Calculated properties

With HSE, we obtain for Ag₃SbSe₃Te in R3m, no. 160 a unit cell dimension a of 9.662 Å, a lattice parameter c of 11.30 Å, a density ρ of 4.417 g/cc, an average nearest-neighbor distance of 2.624 Å and an average distance from Sb to its 10 nearest neighbors of 3.036 Å.

Calculations on the P_Sn defect in strontium orthostannate in P4₂/ncm, no. 138 (1 out of 4) with r²SCAN yield a unit cell dimension a of 5.660 Å, a lattice parameter c of 12.53 Å, an avg. dopant–NN distance (6 neighbors) of 1.771 Å and an atomic volume change ΔΩ/Ω0 of -3.611 %.